Computed values

compound, symmetry, system, theory, remark, surface energy [J/m2]
(311̄)-oriented Sc₂Tc₂C₃ surface, C2/m, -, r2SCAN, -, 1.59
(010)-oriented LuZrCdTl₅ surface, Pmmm, -, r2SCAN, -, 0.63
(001)-oriented InSbSe₃ surface, Pnma, -, r2SCAN+rVV10, -, 0.19
LiCuAl4, P4/mmm, (100) surface, r2SCAN, -, 1.07
Zr2CoNiGeSb, I212121, "(013) surface, no spin", r2SCAN, may be polar, 2.08
TlBaAg2Cu2Se4, Cmm2, (110) surface, r2SCAN, -, 0.41
(0001)-oriented BeNb₂O₄ surface, P6₃/mmc, -, r2SCAN, -, 1.00
Pt2Al, Fm-3m, (210) surface, r2SCAN, -, 1.81